Computed values

crystal & space group & system & theory & remark & density of states N(E) averaged over approximately E$_F$ ± 0.2 eV [states/eV per atom] \\
\hline
tetragonal LaYAl$_2$ intermetallic & P4/mmm, tetragonal & (110) slab, 10.3 Å thick & r2SCAN+rVV10 & - & 0.552 \\
W$_2$Ga$_2$Al$_7$ intermetallic & - & (010) thin film, around 12 Å in thickness, indices relative to the ordered structure's axes, outermost Ga exchanged for In & r2SCAN meta-GGA & - & 0.425 \\
(0001)-oriented trigonal copper zinc arsenide CuZnAs surface & P$\bar{3}$m1, trigonal & 21.6 Å thick & WC & - & 0.413 \\
tetragonal VPt intermetallic & P4/mmm, tetragonal & (101) slab, 19.8 Å thick & TM & - & 0.866 \\
gallium oxide GaO & - & (110) thin film, approximately 9 Å thick, with Al on the outermost Ga sites & r2SCAN meta-GGA & doubtful: a missing or small moment may come from starting with too little spin, or none & 0.517 \\
(100)-oriented orthorhombic HfPTe surface & Immm, orthorhombic & 10.8 Å thick & DFT (PBEsol) & - & 0.299 \\
Ta2V2C3 & C2/m & (001) surface, 5.0 Å film & HSE06 hybrid DFT & - & 0.249 \\
(10$\bar{1}$1)-oriented Ru surface & - & 8.2 Å thick & HSEsol & - & 0.872 \\